Calculated properties

compound, space group, case, method, remark, result
calcium magnesium oxide, P4/nmm, -, HSE06, -, E_f -2.70 eV/atom
Ba2 Sn1 Zn1, Fm3̄m, -, HSE12+SOC, -, volume 37.0 A^3/atom
C1 La1 Mo2 Si2, P4/mmm, +2.4% [110] uniaxial strain, PBEsol, -, volume 16.2 A^3/atom
S1 Se2 Te3 Zn6, P3m1, -, PET-OMAD-S (machine-learned potential), -, bulk modulus K 56 GPa
Ag3 Na1 Se4 Sn1, P4̄3m, -, MS1, -, volume 29.6 A^3/atom
ordered Zr₂PSe₁.₅S₀.₅, Pm, "uniaxial ε_[100] = -2.25%, ε_⊥ = 0", HSE06+D3(BJ), doubtful, electronic density of states near the Fermi level (within about 0.2 eV) 0.258 states/eV per atom
ordered In₀.₅Al₀.₂₅Ga₀.₂₅Sb₀.₂₅As₀.₇₅, Cm, -, HSEsol+SOC, -, electron effective mass m* 0.05 m0
Cu2 Ti1, P6/mmm, -, LDA, doubtful: it includes the strain energy of another functional's geometry, E_f -0.13 eV/atom
Ti2Cu3Ga, P4/mmm, -, r²SCAN, -, spin polarization near E_F 23.14 %; maximum local spin moment 0.616 μ_B
Cl2 Hg1 I2 Pb2, Cm, -, SOGGA11, -, "orientationally averaged electronic relative permittivity ε_r,∞ 4.760; long-wavelength index of refraction (isotropic average) 2.182"
Ag1 Au2 In1, P4/mmm, -, HSE06, -, volume 18.8 A^3/atom
NaScPb2O6, R3, "+1% biaxial strain in the (10-10) plane, other dimensions held", PBEsol, doubtful, ε_s 16.9